Task: estimate the r²SCAN result for Ba2Mg6Sn3 (P-62m).
Answer: ε1 at 633 nm 12 and ε″(633 nm) 22

Task: estimate the r²SCAN result for Zr3Rh2Si4 (C2/m).
Answer: ε1 at 633 nm 0.44 and ε″(633 nm) 22